## CuSnCd2O4 (Imm2, orthorhombic)
r²SCAN results
formation energy: -0.94 eV/atom

## Al2Ga3N4P (R3m, rhombohedral)
PBEsol results
formation energy: -0.73 eV/atom

## MoRu4Al3 (P4/mmm)
PET-OMAD-S (machine-learned potential) results
formation energy: -0.55 eV/atom

## LiAg9 (Pmmm, orthorhombic)
rev-vdW-DF2 results
remark: doubtful: it includes the strain energy of another functional's geometry
formation energy: -0.04 eV/atom

## V2HfSiC4 (P3m1, trigonal)
PBEsol results
formation energy: 0.00 eV/atom

## GePt2S4Se2 (P3m1)
r2SCAN+rVV10 results
formation energy: -0.40 eV/atom

## Sb5Te2 (I4/mmm, tetragonal)
r2SCAN+D3(BJ) results
formation energy: 0.22 eV/atom

## NiIrGe2Si2 (R-3m, rhombohedral)
HSE06 results
remark: doubtful: it includes the strain energy of another functional's geometry
formation energy: -0.29 eV/atom

## C5H8BrIN2OTe (P-1, triclinic)
r²SCAN results
remark: doubtful: it includes the strain energy of another functional's geometry
formation energy: -0.28 eV/atom

## ordered Mg0.5Cd0.5SnO3 (R3, rhombohedral)
MACE-MPA-0 (machine-learned potential) results
formation energy: -1.91 eV/atom

## CF4 (perfluoromethane) (Fdd2, orthorhombic)
r2SCAN+D3(BJ) results
formation energy: -1.96 eV/atom

## CoTi2Si2 (P4/mbm, tetragonal)
PBEsol results
formation energy: -0.83 eV/atom

## HgSbTe2 (Amm2, orthorhombic)
LDA results
formation energy: -0.05 eV/atom

## Zn3Sb2 (trizinc diantimonide) (R-3c, rhombohedral)
PET-OMAD-S (machine-learned potential) results
formation energy: 0.07 eV/atom
observed: Zn3Sb2 (phase not stated): formation enthalpy -30.5 kJ/mol, or -0.0632 eV/atom (298 K)

## CdHg2S3 (Cc)
r²SCAN results
formation energy: -0.39 eV/atom

## Co3Ru7Mo2 (Pm, monoclinic)
PBEsol results
formation energy: 0.02 eV/atom